BaCa2Pb (Cmcm, no. 63)
functional: AM05
remark: without LO-TO splitting
highest zone-center phonon: 176 cm-1

sodium oxide (Na2O) (P42/mnm, no. 136)
functional: DFT-LDA
remark: doubtful
hole mass (harmonic mean over directions): 1.193 m_e

V8Cr (I4/mmm, no. 139)
functional: rVV10
calculated band gap: 0.00 eV

AgNi2IO6 (R3, no. 146)
functional: HISS
remark: not the ground state
electron effective mass: 0.38 m_e

magnesium ferrite (MgFe2O4) (Fd-3m, no. 227)
functional: GGA-PBEsol
remark: not the ground state; doubtful
magnetic moment: 1.21 μB/atom
experimental value: saturation moment per atom = 0.157 μB (spinel, extrapolated to 0 K)

ScInGaAlAs4 (Pm, no. 6), under 0.5 GPa
functional: AM05
calculated smallest direct gap: 0.728 eV

Sr2Zn4GeSi3 (P-4m2, no. 115), ε_biax = +1% in the (001) plane
functional: OFR2
volume: 19.3 Å³/atom

MgHfN2 (P3m1, no. 156), ε_biax = -0.5% in the (11-20) plane
functional: HSE
lattice constant a: 3.240 Å
lattice constant c: 5.402 Å
density: 7.776 g/cm³
mean distance to the nearest neighbour: 2.065 Å
shortest distance from Mg to its first shell of neighbours: 2.006 Å
longest distance from Mg to its first shell of neighbours: 2.150 Å

In3BNAs3 (R3m, no. 160)
functional: r²SCAN
density: 5.362 g/cm³
mean distance to the nearest neighbour: 2.315 Å
lattice constant a: 4.055 Å
lattice constant c: 38.75 Å
mean distance from the B site to its 4 nearest neighbours: 2.278 Å

CuH3NBr (P21)
functional: r²SCAN
remark: doubtful
hole mass (harmonic mean over directions): 2.193 m_e

SiGe (P3m1, no. 156)
functional: revTPSS
hole mass (harmonic mean over directions): 0.169 m_e

NbSn3S2Se6 (P2/m), -1.5% uniaxial strain along [001]
functional: HSE
calculated band gap: 0.00 eV